AuPt5 in Cmmm, #65; hybrid DFT (HSE06); formation energy: 0.03 eV/atom